reaction H$_{2}$O + In(OH)$_{2}$(NHIn(OH)$_{2}$(H$_{2}$O))(H$_{2}$O) → In(OH)$_{2}$(NH$_{2}$)(H$_{2}$O) + In(OH)$_{3}$(H$_{2}$O) in water, undissociated molecules at 1 mol/L in pure water, no explicit solvent by ωB97M-V/SMD//B3LYP-D4 (remark: checked against only a few measurements) => ΔG of reaction (25 °C) -6.6 kJ mol⁻¹, electronic reaction energy 31.3 kJ mol⁻¹
bare Mo(110), TaCl5 adsorbed, 1.12 nm² cell, gas at 10 Pa by transition-state theory on rev-vdW-DF2//r2SCAN+rVV10 (remark: this method missed its lab check on desorption) => base-10 logarithm of the equilibrium fractional coverage of the intact adsorbate at 250 °C, without reactions 0.0
CuBi in #51, r2SCAN structure, axes b < a < c by DFT (PBEsol) (remark: without dispersion, so weakly bound layers or chains may lie too far apart) => ballistic conductance per unit area across the (001) plane 0.139 ×10¹⁵ S/m², ballistic conductance per unit area across the (100) plane 0.527 ×10¹⁵ S/m², ballistic conductance per unit area across the (010) plane 0.417 ×10¹⁵ S/m², ballistic conductance per unit area across the (110) plane 0.468 ×10¹⁵ S/m², ballistic conductance per unit area across the (101) plane 0.460 ×10¹⁵ S/m², ballistic conductance per unit area across the (011) plane 0.385 ×10¹⁵ S/m²
O interstitial at the Σ3 (112)[1$\bar{1}$0] symmetric tilt grain boundary in CsCl-type RhAl, one solute atom per 0.87 nm² by RPBE (remark: not checked against measurements) => E$_{seg}$ at the most stable site, relative to a bulk RhAl interstitial site (negative = bound) -1.56 eV
regular Ga-O bonding site near the all-amorphous interface of HfO$_{2}$ on InGaZnO$_{4}$, 1.4 Å into the amorphous InGaZnO4 from interface 1, total charge 0, reaction: among the atoms of Ga-O + H2, a step that breaks Ga-H, Ga-H and O-H and forms Ga-H, Ga-H and O-H by DFT (r2SCAN) (remark: one path at one site in one model; a more direct path may be much lower; only H's modes are counted; not checked against measurements) => zero-point vibrational energy (ZPVE) correction to the forward barrier height, with H -0.087 eV, zero-point correction to the forward migration or reaction barrier for ²H -0.061 eV, zero-point energy correction to the reverse barrier for hydrogen -0.104 eV, zero-point correction to the reverse barrier with deuterium -0.073 eV, zero-point energy contribution to ΔE of reaction, with hydrogen 0.017 eV, zero-point vibrational energy (ZPVE) correction to the energy of reaction, deuterium case 0.012 eV
tBuOH adsorbed on fluorinated monoclinic HfO2(-111), with 18.3 F per nm², coverage 0.76 per nm², intact by RPBE-D3//r2SCAN+rVV10 (remark: not checked against measurements; the surface is metastable, as it has a lower form; a bond of the surface opens) => E$_{ads}$ (negative for stable adsorption) -0.94 eV
TaN (tantalum mononitride) in #187, Mo diffusing by the vacancy mechanism, on Ta's site, paired with a vacancy of Ta by PBEsol on r2SCAN geometries (remark: not checked against measurements; activation energies built on it missed their lab check) => migration barrier within the (001) plane 3.72 eV, upper bound on the barrier to 3D long-range migration, E$_{m}$ 3.86 eV, highest saddle-point energy for solute jumps, relative to the most stable solute–vacancy pair 3.72 eV
clean Cu(111), reaction C5HF6O2* + H2 → Hhfac + H* at a full inhibitor layer of hexafluoroacetylacetone (enol) (bound by Hhfac → C5HO2F6* + ½ H2; 2.7 per nm²), 1.48 nm² cell by rev-vdW-DF2//r2SCAN+rVV10 (remark: r2SCAN+rVV10 missed its lab check on layers' densities and losses; a lower path may exist) => E$_{TS}$ − E(separated reactants) 0.56 eV, largest step barrier relative to a minimum on the path 0.40 eV
non-crystalline Al$_{2}$O$_{3}$ with 7.2 surface OH groups per square nanometer, trimethylaluminium adsorbed on a full inhibitor layer of (dimethylamino)trimethylsilane (bound by SiMe3(NMe2) + H* → SiC3H9* + C2H7N; 2.7 per nm²), less one molecule per cell,, 1.11 nm² cell, gas at 10 Pa by transition-state theory on HSE06-D3(BJ)//r2SCAN+rVV10 (remark: not checked against measurements; one patch of a glass that a learned potential made; the slab has a lower form; with estimated vibrations) => base-10 logarithm of the equilibrium fractional coverage of the intact adsorbate at 250 °C, without reactions 0.0
shorted FeCAP made of (001)-oriented Pca21 Hf$_{0.5}$Zr$_{0.5}$O$_{2}$ and (111)-oriented, titanium-terminated TiN electrodes, 8 cation planes thick, ordered alloy, rock-salt TiN strained to fit the film, abrupt single-domain model, polarization counted from cubic fluorite, with 1 O added for each outermost cation at its top interface, polarized away from the top interface, planes counted from the interface that the polarization points away from by r2SCAN+rVV10 (remark: not checked against measurements; the film became distorted at an interface) => cation–anion polar displacement along the film normal in cation plane 1 0.26 Å, cation–anion polar displacement along the film normal in cation plane 2 0.22 Å, cation–anion polar displacement along the film normal in cation plane 3 0.24 Å, cation–anion polar displacement along the film normal in cation plane 4 0.24 Å, cation–anion polar displacement along the film normal in cation plane 5 0.24 Å, cation–anion polar displacement along the film normal in cation plane 6 0.24 Å
the aqueous reaction NH2OH + Sn(OH)3(OSn(OH)3) → Sn(OH)3(ONH2) + Sn(OH)4, undissociated molecules at 1 mol/L in pure water, no explicit solvent by DLPNO-CCSD(T)/CBS//B3LYP-D4 plus ωB97M-V/SMD solvation (remark: checked against only a few measurements) => ΔG of reaction (25 °C) 10.6 kJ mol⁻¹
the reaction Mo(NH3)F5* → Mo(NH3)F4* + F* on Mo/N-terminated β-Mo2N(001) by harmonic transition-state theory on RPBE//rev-vdW-DF2 => log10 of the forward rate constant in s⁻¹ at 200 °C 13.0, log10 of the forward rate constant in s⁻¹ at 300 °C 13.1, log10 of the forward rate constant in s⁻¹ at 400 °C 13.1, log10 of the reverse rate constant in s⁻¹ at 300 °C, per site at unit coverages -6.1